Simulation summary

rhombohedral ScInN₂ (R-3m) by PET-OMat-S (machine-learned potential) -> average volume per atom 12.3 A^3/atom